Q: What does r2SCAN+rVV10 give for TiSi31C32 (space group P-43m)?
A: The volume is 10.4 Å³/atom.

Q: What does r2SCAN+rVV10 give for a (101)-oriented Ag2LiSbS4 surface (space group I-4)?
A: The surface energy per unit area is 0.43 J m-2.

Q: What does r2SCAN+rVV10 give for Li3PoF (space group Pm-3m)?
A: The modulus of rigidity is 30 GPa and the modulus of elasticity is 72 GPa.

Q: What does r2SCAN give for Ca48HfAl17 (space group P-1)?
A: The max. atomic moment is 1.74 μ_B, the net magnetization is 0.00 T, the magnitude of the spin polarisation of the Fermi-level density of states is 0.00 % and the FM stabilisation energy against the most favourable competing order is -29 meV per magnetic atom.

Task: estimate the r2SCANh result for Mo8In15AgO48 (space group Cm).
Answer: density ρ 6.38 g/cm³

Q: What does r2SCAN give for InAgBa2O4 (space group P4/mmm)?
A: The density ρ is 6.26 g/cm³ and the crystal binding energy relative to isolated atoms is 4.63 eV atom⁻¹.

Task: estimate the r2SCAN result for TaGeSi (space group P4/nmm).
Answer: theoretical bandgap energy 0.00 eV
In experiments on TaGeSi (phase not stated), the band gap is 0 eV (metallic, no gap).

Task: estimate the r2SCAN+rVV10 result for Bi3AuNi (space group P21/m).
Answer: net spin moment 0.00 Bohr magnetons per atom

Task: estimate the r2SCAN+rVV10 result for the (01-12) surface of RbY2BiTe2 (space group P-3m1).
Answer: VBM depth below vacuum 4.07 eV

Task: estimate the r2SCAN result for ZrCuNS (space group R-3m).
Answer: formation energy -1.28 eV atom⁻¹

Task: estimate the r2SCAN result for Zr2N2Po (space group C2/c).
Answer: formation energy -1.54 eV atom⁻¹

Q: What does HSE06 give for AlTlS2 (space group I-42d)?
A: The theoretical bandgap energy is 3.06 eV.

Q: What does HSE06 give for MgCd2ZnS4 (space group Pc)?
A: The theoretical bandgap energy is 3.00 eV.

Task: estimate the HSE06 result for Nb2Ti6Sr7O24 (space group R32).
Answer: net spin moment 0.00 Bohr magnetons per atom

Q: What does r2SCAN give for H at an interstitial site in ZrIn7Lu27N35 (space group P3)?
A: The binding energy of an extra hydrogen atom to the host lattice is -0.36 eV, the V(host + one H atom) − V(host) is 0.0 Å³ and the total magnetic moment of the cell with one extra H atom relative to the pristine cell is 0.00 μ_B.

Q: What does r2SCAN give for AlMn2O6 (space group Pbcn)?
A: The K_0 is 226 GPa.